## bare ZrN(100) surface, ordered monolayer of the amine C4H11N (R-NH2 → RNH2*, R = butyl), areal density 3.18 nm⁻², 1-molecule supercell
rev-vdW-DF2 results
number of gauche bonds in the tails: 0 per cell
mean number of bonds to the surface: 1 per molecule
bond length from the molecule's N to the surface's Zr: 2.46 Å

## bare Nb(110) surface, ordered monolayer of the amine C12H27N (R-NH2 → RNH2*, R = dodecyl), areal density 5.21 nm⁻², 2-molecule supercell
rev-vdW-DF2 results
number of gauche bonds in the tails: 0 per cell
mean number of bonds to the surface: 1 per molecule
mean bond length from the molecule's N to the surface's Nb: 2.39 Å